DFT results

formula & symmetry & case & functional & result & lab value \\
\hline
Mg$_{3}$ZnO$_{4}$ & Pmmm & - & HSE06 & calculated smallest direct gap 5.376 eV & - \\
L21 MnCo$_{2}$Al & - & (001)-plane biaxial strain: +0.8% & r2SCAN+rVV10 & net moment 1.04 μB/atom & unstrained MnCo2Al (Fm-3m): saturation moment per atom 1 μB \\
Cu$_{3}$AuIn$_{8}$ & Pm$\bar{3}$m & - & PET-OMAD-S (machine-learned potential) & bulk modulus 66 GPa & - \\
YNiHgSi$_{2}$ & I$\bar{4}$m2 & - & SCAN & density of states within about 0.2 eV of the Fermi level 0.236 states/eV per atom & - \\